First-principles data

When Al(CH3)BrCl adsorbed on Al-terminated Al3Ta(110) is calculated with rev-vdW-DF2, the d(Al_ads–Ta_surf), shortest is 2.80 Å, the shortest Al_ads–Al_surf distance is 2.99 Å, the d(Br_ads–Al_surf), shortest is 2.52 Å, the d(Cl_ads–Al_surf), shortest is 2.35 Å, the Al–Br bond length in the adsorbate is 2.57 Å and the Al–C bond length in the adsorbate is 1.98 Å.